First-principles data

Within DD-PBE0 on HSE06 geometries, Mn incorporated on the Sn sublattice (Mn_Sn) in tetragonal rutile SnO2 (charge 0, spin 3/2, about D2h symmetry, nucleus: Sn with 6 O at 2.06 to 2.09 Å, 3.69 Å from the atom with the most spin, mean of 4 alike) (remark: the isotropic part lacks core polarization) is found to have a Fermi contact term of the ¹¹⁹Sn hyperfine interaction of -22.9 MHz and an axial component b of the tin-119 hyperfine tensor (A∥ = A_iso + 2b) of -0.79 MHz.